First-principles data

With r²SCAN+U+V (U and V by linear response), we obtain for triplite-type Co₂(PO₄)F (#15) (element: Co) a DFT+U+V bandgap Eg (r2SCAN functional) of 5.03 eV.